- Rb4I3BrF4 [Amm2]: r2SCAN-L (remark: doubtful: it includes the strain energy of another functional's geometry) RbIF–RbBrF mixing energy (I4/mmm endmembers as reference) -3.631 meV per atom